When Ni2AgPb (I4/mmm, no. 139) is calculated with WC, the density of states within about 0.4 eV of the Fermi level is 0.637 states/eV per atom.
We ran BLYP+D3 on Cd4SnSiO8 (P3m1, no. 156) and found that its mean electron effective mass is 0.21 electron masses.